Computed values

With rVV10, we obtain for Ti2NbSnS8 (P2/m) a volume of 20.9 Å³/atom.
Calculations on Zr2PbB (R-3m) (on the lattice of Zr2GaB) with r2SCAN yield a mean distance to the nearest neighbour of 2.499 Å and a mean distance from the Pb site to its 6 nearest neighbours of 2.957 Å.
With HSE06, we obtain for Mg2Cd2ZnS5 (Imm2) an onset of strong absorption (10 per μm) of 4.306 eV, a reflectance at 589 nm of 14.43 %, a refractive index at 589 nm of 2.225, an extinction coefficient at 589 nm of 0.000, a refractive index at 193 nm of 2.974 and an extinction coefficient at 193 nm of 1.146.
With PBEsol+DMFT, we obtain for MnCu2 (Pnma) (on the lattice of MnPt2) a largest lasting moment of a d shell in the paramagnet of 3.753 μB and a largest instantaneous moment of a d shell of 3.850 μB.